Crystal & Case & Method & Remark & Log10 of the uptake rate on Cu(111) over that on SiOCH (250 °C) & Log10 of the uptake rate on Cu(111) over that on SiOCH (350 °C) \\
\hline
bare Cu(111) vs. methylated a-SiO$_{2}$ as a SiOCH model (2.8 nm⁻² Si-CH$_{3}$, 1.4 nm⁻² OH) & initial uptake of bis(ethylcyclopentadienyl)ruthenium after the inhibitor benzotriazole (100 Pa; a full layer wherever it stays), precursor pressure at the surface 10 Pa & transition-state theory on r²SCAN+rVV10 (no better than guessing on published processes) & this method missed its lab check on sticking probabilities; first steps on ideal surfaces, not a film's selectivity; one patch of a glass that a learned potential made; the slab may have a lower form; this approach missed its lab check on selectivity; uptake on Cu(111) is rough; uptake on SiOCH may be too high & -23.8 & -20.7 \\